Computed values

[a mean-field microkinetic model on rev-vdW-DF2 (worse than guessing on published processes)] two-step (AB) thermal ALD of Mo on single-crystal Mo(110), A = MoI4, B = N2H4, doses: 10 Pa for 2 s then 100 Pa for 10 s, with 5 s purges (remark: this model missed its lab check; saturation is unsure, as dense layers rebuild the surface; no growth of Mo, with solid MoN favoured; that may be false, as this functional puts deposition too far uphill): net areal density of Mo atoms added per cycle at 200 °C = 0.022 atoms/nm²